{"formula": "a-HfO₂ with a surface OH coverage of 6.7 per nm²", "case": "tetraisopropoxohafnium adsorbed on a full inhibitor layer of aniline (bound by aniline + OH* → C6H6N* + H2O; 4.2 per nm²), surface cell area 1.19 nm², p = 10 Pa", "xc": "transition-state theory on r2SCAN+rVV10", "remark": "not checked against measurements; crowded by its periodic images; one patch of a glass that a learned potential made; with estimated vibrations", "log10 of the equilibrium fractional coverage by the intact molecule at 250 °C, ignoring reactions": -6.8}
{"formula": "Mo(110) with a (2×1) array of threefold-coordinated O adatoms at a coverage of 0.5 ML", "case": "MoO2Cl2 adsorbed on a full inhibitor layer of butanethiol (bound by BuSH → C4H9S* + ½ H2; 5.0 per nm²), less one molecule per cell,, surface cell area 1.82 nm², p = 10 Pa", "xc": "transition-state theory on r2SCAN+rVV10", "remark": "not checked against measurements; the reference layer relaxed to a lower form; with estimated vibrations", "log10 of the equilibrium fractional coverage by the intact molecule at 400 °C, ignoring reactions": -8.3}
{"formula": "clean Ru(0001) surface", "case": "HfCl4 adsorbed on a full inhibitor layer of acetone (bound by acetone → C3H5O* + ½ H2; 4.4 per nm²), less one molecule per cell,, surface cell area 1.57 nm², p = 10 Pa", "xc": "transition-state theory on rev-vdW-DF2//r2SCAN+rVV10", "remark": "not checked against measurements; with estimated vibrations", "log10 of the equilibrium fractional coverage by the intact molecule at 250 °C, ignoring reactions": -3.2}
{"formula": "amorphous SiO2 with 4.1 OH per nm²", "case": "HfCl4 adsorbed on a full inhibitor layer of octylphosphonic acid (bound by OctPO3H2 + OH* → PC8H18O3* + H2O; 4.1 per nm²), 1.45 nm² cell, gas at 10 Pa", "xc": "transition-state theory on r2SCAN+rVV10", "remark": "not checked against measurements; one patch of a glass that a learned potential made; the slab has a lower form; with estimated vibrations", "log10 of the equilibrium fractional coverage by the intact molecule at 250 °C, ignoring reactions": -8.8}
{"formula": "bare W(110)", "case": "tetrakis(dimethylamido)molybdenum adsorbed on a full inhibitor layer of butanethiol (bound by BuSH → C4H9S* + ½ H2; 6.1 per nm²), less one molecule per cell,, 1.48 nm² cell, gas at 10 Pa", "xc": "transition-state theory on rev-vdW-DF2//r2SCAN+rVV10", "remark": "not checked against measurements; the reference layer relaxed to a lower form; with estimated vibrations", "log10 of the equilibrium fractional coverage by the intact molecule at 250 °C, ignoring reactions": -10.7}
{"formula": "clean Cu(111) surface", "case": "HfCl4 adsorbed on a full inhibitor layer of phenylphosphonic acid (bound by PhPO3H2 → PC6H6O3* + ½ H2; 4.7 per nm²), surface cell area 1.48 nm², p = 10 Pa", "xc": "transition-state theory on optB88-vdW//r2SCAN+rVV10", "remark": "not checked against measurements; with estimated vibrations", "log10 of the equilibrium fractional coverage by the intact molecule at 250 °C, ignoring reactions": -8.5}
{"formula": "clean TiN(100)", "case": "tris(cyclopentadienyl)lanthanum adsorbed on a full inhibitor layer of aniline (bound by aniline → C6H6N* + ½ H2; 4.5 per nm²), less one molecule per cell,, surface cell area 1.78 nm², p = 10 Pa", "xc": "transition-state theory on rev-vdW-DF2//r2SCAN+rVV10", "remark": "not checked against measurements; with estimated vibrations", "log10 of the equilibrium fractional coverage by the intact molecule at 250 °C, ignoring reactions": -6.3}